Crystal & Symmetry & Case & Functional & Remark & Static dielectric constant & expt. \\
\hline
CsAgO2 & C2/c & on the lattice of RbAgO2 & r2SCAN+D3(BJ) & - & 6 & - \\
Y$_{2}$InCu$_{3}$O$_{6}$ & C2/m & - & r2SCAN+D3(BJ)-ATM & - & 10 & - \\
Föppl-structure LiO & - & - & LDA & - & 8 & - \\
TiSiO$_{4}$ & Cmmm & - & N12 & doubtful & 310 & Ti0.5Si0.5O2 (alloy): static permittivity 23 (sol-gel film calcined at 600 C, 0.5 kHz to 13 MHz, approximate) \\
Al2TeSe4 & I4/m & -2% uniaxial strain along [110] & SOGGA & - & 18 & - \\
ZnGeN$_{2}$ & R$\bar{3}$m & - & PBEsol & doubtful & 58 & - \\
KRbZnSnTe$_{4}$ & I222 & - & r²SCAN & doubtful & 11 & - \\
SrBO$_{3}$ & P1 & - & PBEsol & - & 7 & - \\
Cs$_{3}$NbSe$_{3}$Te & R3m & - & r²SCAN & - & 8 & - \\
Li4CuNBrCl & Imm2 & +1% biaxial strain in the (010) plane, other dimensions held & PBEsol & doubtful & 10 & - \\
GeZr$_{2}$C$_{3}$ & P3m1 & - & PBEsol & doubtful & 25 & - \\
Ba$_{3}$MoO$_{6}$ & C2/m & biaxially strained by -0.75% in the (001) plane & r²SCAN & - & 34 & - \\
MgBe2Zn2Te5 & R3m & - & PBEsol & - & 10 & - \\
KGaGeSe$_{4}$ & I$\bar{4}$ & - & PBEsol & - & 9 & - \\
CdCN$_{2}$ & R$\bar{3}$m & biaxially strained by -1% in the (0001) plane & PBEsol & - & 12 & - \\
LiCa4B3N6 & Im-3m & - & PBEsol & doubtful: two programs disagree under PBEsol & 14 & - \\
MgBeGe$_{2}$As$_{4}$ & I$\bar{4}$ & - & PBEsol & doubtful & 15 & - \\
half-Heusler HfCoBi & F$\bar{4}$3m & - & PBEsol & - & 28 & - \\
ordered YAgSe$_{1.5}$S$_{0.5}$ & Cm & pressurized to 2 GPa & r²SCAN & - & 13 & - \\
SrHfO3 & Cmcm & +3% biaxial strain in the (001) plane & PBEsol & - & 75 & unstrained SrHfO3 (Pnma): static permittivity 28 (single crystal) \\
Cs$_{2}$Pd$_{2}$PtSe$_{4}$ & Fmmm & - & PBEsol & doubtful & 11 & - \\
Cs$_{2}$Mg$_{2}$SnTe$_{4}$ & C2/m & - & PBEsol & - & 21 & - \\
Ag2PbO2 & C2/c & -2.4% biaxial strain in the (010) plane & PBEsol & - & 13 & - \\
ordered TiPdGe$_{0.5}$Si$_{0.5}$ & R3m & biaxially strained by +2.4% in the (0001) plane & r²SCAN & doubtful & 26 & - \\
InGaZnO4 & R3m & - & r²SCAN & - & 11 & - \\
IrSbP & P21/c & +3% biaxial strain in the (001) plane, other dimensions held & r²SCAN & doubtful & 27 & - \\
TaSbO5 & P4/n & - & r2SCAN+D3(BJ)-ATM & - & 19 & - \\
ordered Sn$_{0.25}$Si$_{0.75}$O$_{2}$ & Immm & - & PBEsol & doubtful: two programs disagree under PBEsol & 38 & - \\
NaAg2ScCl6 & R-3 & -2% uniaxial strain along [1-100] & r²SCAN & - & 10 & - \\
Ca4NBiTe & Cmcm & - & r²SCAN & - & 18 & - \\
LiAgAl$_{2}$TeSe$_{3}$ & Cm & - & PBEsol & doubtful & 9 & - \\
Na$_{2}$InI$_{3}$ & Immm & - & r²SCAN & - & 13 & - \\